First-principles data

Task: estimate the r2SCAN molecular dynamics result for the recoil ejection of SiF(OH) from the surface of rearranged form of amorphous SiO2 with free OH, then modified (added HF: 0.7 per nm²) (kick along the outward normal to the group SiF(OH) as a whole, which has 2 Si-O bonds to the surface and whose Si lies 1.39 Å below the highest atom, 1.45 nm² cell at 0 K, one trajectory after a recoil of 18.65 eV, the departing fragment being the kicked atoms with any ligands that hung on them, less any that have broken away) (remark: a learned potential made the glass).
Answer: out-of-plane kinetic energy of the departing fragment at 7.19 fs 16.29 eV, out-of-plane kinetic energy of the departing fragment at 15.5 fs 11.64 eV, out-of-plane kinetic energy of the departing fragment at 23.93 fs 7.55 eV, out-of-plane kinetic energy of the departing fragment at 36.54 fs 3.21 eV, out-of-plane kinetic energy of the departing fragment at 61.71 fs 0.91 eV and out-of-plane kinetic energy of the departing fragment at 103.71 fs 0.23 eV